DFT results

WMoRu2 (No. 123) by r²SCAN → formation energy 0.08 eV per atom